SiCl2OC(CH3)(CHC(CH3)(O)) adsorbed on Si-terminated MnP-type RhSi(011) (axes b < a < c) by rev-vdW-DF2 (remark: some starts fell apart, so it may be short-lived) → shortest O-Si distance (adsorbate O, surface Si) 1.71 Å, shortest C-Si distance (adsorbate C, surface Si) 1.97 Å, shortest Si-Rh distance (adsorbate Si, surface Rh) 2.32 Å, shortest Cl-Si distance (adsorbate Cl, surface Si) 2.41 Å, longest C–C bond in the adsorbed species 1.52 Å, longest carbon-oxygen bond length in the adsorbate 1.45 Å
OH adsorbed on Co/Si-terminated CoSi2(110) by rev-vdW-DF2 → shortest O-Si distance (adsorbate O, surface Si) 1.88 Å, length of the O–H bond in the adsorbed state 0.98 Å
MoO₂Cl₂ on Si(100)-(2×1) with each dimer atom capped by a single F, intact molecule, surface coverage 0.85 nm^-2 by r2SCAN+rVV10 (remark: a bond of the surface opens) → shortest adsorbate–surface O–Si distance 1.68 Å, maximum change in Mo–O bond length upon adsorption 0.283 Å, maximum change in Mo–Cl bond length upon adsorption 0.011 Å
acac adsorbed on Si-terminated NiSi2(111), acac: acetylacetonate by rev-vdW-DF2 → shortest O-Si distance (adsorbate O, surface Si) 1.75 Å, longest C–C bond in the adsorbed species 1.49 Å, length of the C–O bond in the adsorbed state 1.31 Å
MoO₂Cl₂ adsorbed on the clean NiSi(010) surface, indexed in the Pnma setting with b shortest, intact molecule, surface coverage 0.89 nm^-2 by vdW-DF2 (remark: may include a relaxation of the slab itself; the thin slab distorts; the surface is metastable, as it has a lower form) → shortest adsorbate–surface O–Si distance 1.67 Å
CH3OH adsorbed on Si-terminated hexagonal MoSi2(10-11) by rev-vdW-DF2 → shortest O-Si distance (adsorbate O, surface Si) 2.01 Å, longest carbon-hydrogen bond length in the adsorbate 1.10 Å, length of the C–O bond in the adsorbed state 1.46 Å, length of the O–H bond in the adsorbed state 0.99 Å
BuPO3H2 adsorbed on amorphous SiO2 with 4.1 F per nm², intact molecule, surface coverage 0.69 nm^-2 by r2SCAN+rVV10 (remark: one small patch, and a learned potential made the glass; the surface is metastable, as it has a lower form) → shortest adsorbate–surface O–Si distance 1.74 Å, shortest hydrogen bond donated by the adsorbate's O-H group, H···F distance 1.72 Å, maximum change in P–O bond length upon adsorption 0.055 Å, maximum change in O–H bond length upon adsorption 0.033 Å, maximum change in P–C bond length upon adsorption -0.011 Å